When BaCaRu2O6 in P4/mmm, tetragonal is calculated with SevenNet-l3i5 (machine-learned potential), the K_0 is 156 GPa.
When L12 Pt3Sn is calculated with PBE, the K_0 is 200 GPa.
When PtTl4 in Im-3m (at 2 GPa) is calculated with PBEsol, the K_0 is 60 GPa.
We ran LDA on SnGeSe2 in Pm, monoclinic and found that its K_0 is 50 GPa.
When Mg3NiO4 in Pm-3m, cubic is calculated with CHGNet 0.3.0 (machine-learned potential) (remark: not the ground state), the K_0 is 136 GPa.
We ran SevenNet-0 (machine-learned potential) on magnesium aluminate (MgAl2O4) in R3m, rhombohedral and found that its K_0 is 177 GPa. In the lab, MgAl2O4 (spinel, Fd-3m) shows a bulk modulus of 194 GPa (high-pressure structure study).
We ran PET-OMat-S+D3(BJ) (machine-learned potential) on Hg4Te3Se in P-43m and found that its K_0 is 40 GPa.
When Hf3Zr3CN5 in P2/m, monoclinic is calculated with PET-MAD-S 1.6 (machine-learned potential), the K_0 is 212 GPa.
We ran PBE on Cd2STe in R3m, rhombohedral and found that its K_0 is 41 GPa.
When Hf2Zn in I4/mmm, tetragonal is calculated with PBE, the K_0 is 110 GPa.
When vacancy-ordered double perovskite cesium hexachlorostannate is calculated with PBE, the K_0 is 11 GPa.
We ran PET-MAD-S 1.6+D3(BJ) (machine-learned potential) on BiSb3S2Te4 in Cm and found that its K_0 is 32 GPa.
We ran MACE-MPA-0 (machine-learned potential) on FeCoSn2 in P6/mmm, hexagonal and found that its K_0 is 122 GPa.
When In2Al2P3As in Pm, monoclinic (in the In2Al2P3Sb lattice) is calculated with MACE-MPA-0 (machine-learned potential), the K_0 is 61 GPa.
We ran PBEsol on Cs2InCuO2 in C2/m, monoclinic and found that its K_0 is 13 GPa.
We ran PET-OMat-S (machine-learned potential) on WNbSi2 in Immm, orthorhombic and found that its K_0 is 184 GPa.
When BiSbTe3 in R3m, rhombohedral is calculated with PBE+D3(BJ), the K_0 is 39 GPa.
We ran PBEsol on sodium lanthanum titanate (NaLaTi2O6) in P4/mmm, tetragonal and found that its K_0 is 192 GPa.
When Mo2PtNi in P2/m, monoclinic is calculated with MACE-MPA-0 (machine-learned potential), the K_0 is 231 GPa.
We ran optB88-vdW on GeSi11 in Pmm2, orthorhombic and found that its K_0 is 86 GPa.
We ran MACE-MPA-0 (machine-learned potential) on CoAg2Cu in P2/m and found that its K_0 is 116 GPa.
We ran PET-OMat-S (machine-learned potential) on Ni4GeSi3 in Pm, monoclinic and found that its K_0 is 156 GPa.
We ran MACE-MPA-0 (machine-learned potential) on Ni3Sn2Sb2 in Cm, monoclinic and found that its K_0 is 96 GPa.
When In2TeSe in R3m, rhombohedral is calculated with PBE+D3(BJ), the K_0 is 25 GPa.